First-principles data

With DFT (r2SCAN), we obtain for tetragonal V8O (#136) a V/N of 12 Å³/atom.